## intermediate in the aqueous oxidation of the Si-As bond of SiF3-AsH2 (a cluster model of arsenic-doped silicon) by HO2⁻, 3 further explicit waters, etchant at 1 mol/L, multistep oxidation; at this point: adduct
B3LYP-D4/C-PCM results
Si-As bond distance (bond to the leaving group): 2.400 angstrom
silicon–oxygen distance in the new bond: 1.771 angstrom
∠(new bond, bond to LG): 86 °